Crystal	System	Functional	Remark	Result
Pca2_1 HfO2 (111) slab in vacuum (5 cation layers)	c is the polar axis, O adatoms bound as peroxide, 1 per 45 Å² on each surface	PBEsol on r²SCAN+rVV10 geometries	not checked against measurements; includes the effect of the field from its faces' net charge	excess energy per surface area (mean of both faces, relative to the crystal and free O2 at 0 K) 1.446 J/m²; energy relative to the bulk monoclinic (P21/c) phase and free O2 at 0 K 465.5 meV per cation; energy change from the bare film (per O added as a peroxide, taking up O2, negative if favorable) 0.068 eV
Pca2_1 ZrO2 (101) slab in vacuum (6 cation layers)	polar axis along c, clean surfaces	PBEsol on r²SCAN+rVV10 geometries	not checked against measurements; includes the effect of the field from its faces' net charge; it may have no barrier to the lower form; only metastable	excess energy per surface area (mean of both faces, relative to the crystal) 1.700 J/m²; energy relative to the bulk monoclinic (P21/c) phase 708.1 meV per cation
Pca2_1 Hf0.5Zr0.5O2 (001) slab in vacuum (6 cation layers)	polar axis c, Hf and Zr in alternate planes, at +3% biaxial strain, with 1 × (OH⁻ added on the positive face and H⁺ added on the negative face) per 28 Å² cell	r²SCAN on r²SCAN+rVV10 geometries	not checked against measurements; includes the effect of the field from its faces' net charge	excess energy per surface area (mean of both faces, relative to the equally strained crystal and free H2O at 0 K) 1.239 J/m²; energy relative to the bulk monoclinic (P21/c) phase without strain and free H2O at 0 K 483.4 meV per cation
a free-standing (0001) film of 5 cation layers cut from wurtzite (P63mc) ZnO	bare, faces named by its polarization as cut	one-shot HSE06 on r²SCAN+rVV10 orbitals and geometries	not checked against measurements; the film left that phase as it relaxed, and what it became depends on the search	excess energy per surface area (mean of both faces, relative to the crystal) 1.409 J/m²; energy relative to the bulk wurtzite (P63mc) phase 318.1 meV per cation
a free-standing (100) film of 2 cation layers cut from rutile (P42/mnm) TiO2	bare	LDA on r²SCAN+rVV10 geometries	not checked against measurements; the film left that phase as it relaxed, and what it became depends on the search	excess energy per surface area (mean of both faces, relative to the crystal) 0.971 J/m²; magnitude of the difference between its faces' vacuum levels 0.00 eV
freestanding (0001)-oriented film of wurtzite AlN (P63mc, 6 cation layers thick)	adsorption of NH2⁻ at the positive polar face and H⁺ at the opposite face, each at an areal density of 2 per 33 Å², 2×2 cell	r²SCAN on r²SCAN+rVV10 geometries	not checked against measurements; unsure, as the film's gap is nearly or fully closed in r2SCAN+rVV10; includes the effect of the field from its faces' net charge	excess energy per surface area (mean of both faces, relative to the crystal and free NH3 at 0 K) 1.319 J/m²; energy relative to the bulk wurtzite (P63mc) phase and free NH3 at 0 K 228.6 meV per cation; energy change from the bare film (per pair of charges put on the faces, taking up NH3, negative if favorable) -5.225 eV